Calculated properties

According to PBEsol, HfO2: monoclinic HfO2 with 2 O added, in charge state −2, structure bd5dfc has an energy from the start of 0.10 eV.
At the PBEsol level, Si: silicon with 1 B and 1 H added, and 3 Si removed, structure d16d04 shows an energy from the start of -0.41 eV.
According to PBEsol, SiO2: α-quartz with 2 C, 1 N and 1 H added, and 2 Si removed, structure b6b00a has an energy from the start of -0.54 eV.
According to r²SCAN, GaN: GaN with 1 Si added and 2 Ga removed, in charge state −2, structure ce1e17 has an energy from the start of -0.55 eV.
According to r²SCAN, In2O3: In2O3 with 2 Sn added and 3 In removed, in charge state −1, structure fdb4d9 has an energy from the start of -0.32 eV.
At the PBEsol level, MoS2: monolayer MoS2 with 1 Cl and 1 H added, and 1 S removed, structure a11fdb shows an energy from the start of -1.15 eV.
At the PBEsol level, SiC: 4H-SiC with 2 N added and 3 C removed, in charge state +2, structure 4160fc shows an energy from the start of -0.36 eV.
At the PBEsol level, ZrO2: monoclinic ZrO2 with 1 Cl, 1 Nb and 1 O added, and 1 Zr removed, structure f77653 shows an energy from the start of 0.01 eV.